| Compound | System | Functional | Remark | Isotropic HFCC of ⁶⁷Zn [MHz] | Smallest-magnitude principal value of the ⁶⁷Zn hyperfine tensor [MHz] | Intermediate-magnitude principal value of the ⁶⁷Zn hyperfine tensor [MHz] | ⁶⁷Zn hyperfine coupling A_zz (largest-magnitude principal value) [MHz] |
|---|---|---|---|---|---|---|---|
| a-InGaZnO (In:Ga:Zn = 1:2:1) | Zn atom (neighbours O at 1.92, 1.93, 1.94 and 1.99 Å; nearest metal Ga at 3.01 Å; 4.82 Å from the defect) at an O vacancy (charge +1; the missing O was bonded to 2 Ga and 1 Zn; nearest metals Zn at 1.8 Å, Ga at 1.9 Å, Ga at 2.3 Å, Ga at 2.9 Å and Ga at 3.6 Å) | r2SCAN meta-GGA | not checked against measurements; a learned potential made the glass; the isotropic part lacks core polarization; this form is never the stable one in HSE06 | 12.0 | 10.7 | 11.3 | 13.8 |
| a-InGaZnO (In:Ga:Zn = 1:1:4) | Zn atom (neighbours O at 1.96, 1.97, 1.99 and 2.06 Å; nearest metal Zn at 3.03 Å; 4.07 Å from the defect) at an O vacancy (charge +1; the missing O was bonded to 1 In, 1 Ga and 1 Zn; nearest metals In at 1.9 Å, Zn at 2.2 Å, Ga at 2.8 Å, Zn at 3.1 Å and Zn at 3.3 Å) | LAK on r²SCAN geometries | not checked against measurements; a learned potential made the glass; it may ionize in a larger cell; the isotropic part lacks core polarization; this form is never the stable one in HSE06 | 19.2 | 18.8 | 18.8 | 19.9 |
| amorphous Ga-Zn oxide (Ga:Zn = 1:5) | Zn atom (neighbours O at 1.91, 1.94, 1.97 and 2.02 Å; nearest metal Zn at 2.97 Å; 3.43 Å from the defect) at an O vacancy (charge +1; the missing O was bonded to 2 Ga and 1 Zn; nearest metals Ga at 1.6 Å, Zn at 1.8 Å, Ga at 2.1 Å, Zn at 3.4 Å and Zn at 3.4 Å) | HSE06 on r²SCAN geometries | not checked against measurements; a learned potential made the glass; the isotropic part lacks core polarization; this form is never the stable one in HSE06 | -8.6 | -8.4 | -8.5 | -8.9 |
| amorphous oxide of Ga and Zn in the atomic ratio 2:1 | Zn atom (neighbours O at 1.90, 1.95 and 2.04 Å; H at 1.79 Å; nearest metal Zn at 2.80 Å; 1.79 Å from the defect) at interstitial H (charge 0; as H on metal; nearest metals Zn at 1.7 Å, Zn at 1.8 Å, Zn at 2.1 Å, Ga at 3.3 Å and Ga at 3.5 Å) | r2SCAN meta-GGA | a learned potential made the glass; the isotropic part lacks core polarization; this form is never the stable one in HSE06 | -21.7 | -11.3 | -26.4 | -27.5 |
| amorphous Ga-Zn oxide (Ga:Zn = 1:1) | Zn atom (neighbours O at 1.99, 2.03, 2.05, 2.12 and 2.21 Å; nearest metal Ga at 2.97 Å; 4.72 Å from the defect) at an O vacancy (charge +1; the missing O was bonded to 2 Ga and 1 Zn; nearest metals Ga at 1.7 Å, Ga at 2.9 Å, Zn at 3.0 Å, Ga at 3.0 Å and Ga at 3.7 Å) | r2SCAN meta-GGA | not checked against measurements; a learned potential made the glass; the isotropic part lacks core polarization; this form is never the stable one in HSE06 | 15.7 | 15.2 | 15.5 | 16.4 |
| a-InGaZnO (In:Ga:Zn = 3:1:2) | Zn atom (neighbours O at 1.92, 1.95, 2.07 and 2.12 Å; H at 1.79 Å; nearest metal In at 3.12 Å; 1.79 Å from the defect) at interstitial H (charge 0; as H on metal; nearest metals Zn at 1.7 Å, Zn at 1.8 Å, Zn at 3.0 Å, In at 3.6 Å and In at 3.7 Å) | r2SCAN meta-GGA | a learned potential made the glass; the structure isn't a minimum in HSE06; the isotropic part lacks core polarization; this form is never the stable one in HSE06 | -68.0 | -48.0 | -68.0 | -87.0 |
| a-InGaZnO (In:Ga:Zn = 1:3:6) | Zn atom (neighbours O at 1.91, 1.91 and 2.06 Å; nearest metal Ga at 2.88 Å; 1.98 Å from the defect) at an O vacancy (charge +1; the missing O was bonded to 1 In, 1 Ga and 2 Zn; nearest metals Ga at 1.9 Å, Zn at 2.0 Å, Zn at 2.3 Å, In at 2.8 Å and Ga at 3.5 Å) | r2SCAN meta-GGA | not checked against measurements; a learned potential made the glass; the isotropic part lacks core polarization; this form is never the stable one in HSE06 | 151 | 141 | 145 | 165 |
| amorphous InGaZnO4 | Zn atom (neighbours O at 1.91, 1.95, 1.98 and 2.02 Å; H at 1.76 Å; nearest metal Zn at 2.89 Å; 1.76 Å from the defect) at interstitial H (charge 0; as H on metal; nearest metals Zn at 1.8 Å, Zn at 2.4 Å, Ga at 2.4 Å, In at 2.5 Å and In at 2.9 Å) | r2SCAN meta-GGA | a learned potential made the glass; the isotropic part lacks core polarization; this form is never the stable one in HSE06 | -57.2 | -39.3 | -59.5 | -72.7 |
| amorphous In-Ga-Zn oxide (In:Ga:Zn = 5:1:6) | Zn atom (neighbours O at 1.91, 1.94, 1.96 and 2.37 Å; nearest metal Zn at 2.72 Å; 3.84 Å from the defect) at an O vacancy holding one H (charge 0; as H on metal; the missing O was bonded to 3 In and 1 Zn; nearest metals Zn at 1.9 Å, In at 2.5 Å, Zn at 2.6 Å, In at 2.6 Å and In at 2.8 Å) | HSE06 on r²SCAN geometries | not checked against measurements; a learned potential made the glass; the structure isn't a minimum in HSE06; it may ionize in a larger cell; the isotropic part lacks core polarization; this form is never the stable one in HSE06 | 121 | 115 | 117 | 130 |
| amorphous In-Ga-Zn oxide (In:Ga:Zn = 1:1:2) | Zn atom (neighbours O at 1.91, 1.98, 2.17 and 2.20 Å; nearest metal In at 2.79 Å; 2.19 Å from the defect) at an O vacancy (charge +1; the missing O was bonded to 1 In and 2 Zn; nearest metals Zn at 1.7 Å, Zn at 2.2 Å, In at 2.2 Å, Zn at 2.8 Å and In at 3.2 Å) | HSE06 on r²SCAN geometries | not checked against measurements; a learned potential made the glass; it may ionize in a larger cell; the isotropic part lacks core polarization; this form is never the stable one in HSE06 | 33.9 | 29.1 | 32.7 | 39.9 |
| amorphous oxide of In and Zn in the atomic ratio 1:2 | Zn atom (neighbours O at 1.92, 1.94, 2.06 and 2.09 Å; H at 1.94 Å; nearest metal Zn at 2.71 Å; 1.94 Å from the defect) at interstitial H (charge 0; as H on metal; nearest metals Zn at 1.8 Å, Zn at 1.8 Å, Zn at 1.9 Å, Zn at 2.8 Å and In at 3.2 Å) | HSE06 on r²SCAN geometries | a learned potential made the glass; the isotropic part lacks core polarization; this form is never the stable one in HSE06 | -20.8 | -14.2 | -23.1 | -25.2 |
| amorphous In-Zn oxide (In:Zn = 2:1) | Zn atom (neighbours O at 1.94, 2.01, 2.02 and 2.07 Å; H at 1.72 Å; nearest metal Zn at 2.99 Å; 1.72 Å from the defect) at interstitial H (charge 0; as H on metal; nearest metals Zn at 1.7 Å, Zn at 2.4 Å, In at 2.8 Å, In at 3.1 Å and Zn at 3.2 Å) | r2SCAN meta-GGA | a learned potential made the glass; the structure isn't a minimum in HSE06; the isotropic part lacks core polarization; this form is never the stable one in HSE06 | -29.2 | -10.4 | -32.4 | -44.7 |
| amorphous oxide of Ga and Zn in the atomic ratio 1:2 | Zn atom (neighbours O at 1.89, 2.01, 2.07 and 2.14 Å; nearest metal Zn at 2.79 Å; 2.21 Å from the defect) at an O vacancy (charge +1; the missing O was bonded to 2 Ga and 1 Zn; nearest metals Ga at 1.7 Å, Ga at 1.7 Å, Zn at 2.2 Å, Zn at 2.7 Å and Zn at 3.6 Å) | HSE06 on r²SCAN geometries | not checked against measurements; a learned potential made the glass; the isotropic part lacks core polarization; this form is never the stable one in HSE06 | -4.1 | -1.6 | -4.7 | -6.1 |
| a-InGaZnO (In:Ga:Zn = 2:1:2) | Zn atom (neighbours O at 1.95, 1.98, 2.04 and 2.09 Å; nearest metal Zn at 2.92 Å; 3.44 Å from the defect) at an O vacancy holding one H (charge 0; as H on metal; the missing O was bonded to 1 In, 1 Ga and 1 Zn; nearest metals Ga at 1.8 Å, Zn at 1.9 Å, In at 2.7 Å, Zn at 3.0 Å and Zn at 3.3 Å) | HSE06 on r²SCAN geometries | not checked against measurements; a learned potential made the glass; it may ionize in a larger cell; the isotropic part lacks core polarization; this form is never the stable one in HSE06 | 24.8 | 23.4 | 24.1 | 26.9 |
| amorphous oxide of In and Zn in the atomic ratio 1:5 | Zn atom (neighbours O at 1.86, 1.90 and 1.95 Å; nearest metal Zn at 2.68 Å; 2.42 Å from the defect) at an O vacancy (charge +1; the missing O was bonded to 1 In and 3 Zn; nearest metals Zn at 2.0 Å, In at 2.0 Å, Zn at 2.3 Å, Zn at 2.4 Å and Zn at 3.6 Å) | HSE06 on r²SCAN geometries | not checked against measurements; a learned potential made the glass; the isotropic part lacks core polarization; this form is never the stable one in HSE06 | 13.1 | 9.9 | 11.4 | 18.1 |
| amorphous In-Zn oxide (In:Zn = 1:3) | Zn atom (neighbours O at 1.94, 1.98 and 2.04 Å; nearest metal Zn at 2.82 Å; 1.9 Å from the defect) with the most spin in its sphere at an O vacancy (charge +1; the missing O was bonded to 1 In and 3 Zn; nearest metals Zn at 1.9 Å, Zn at 1.9 Å, Zn at 2.5 Å, In at 2.6 Å and In at 3.3 Å) | HSE06 on r²SCAN geometries | not checked against measurements; a learned potential made the glass; it may ionize in a larger cell; the isotropic part lacks core polarization; this form is never the stable one in HSE06 | 244 | 235 | 237 | 260 |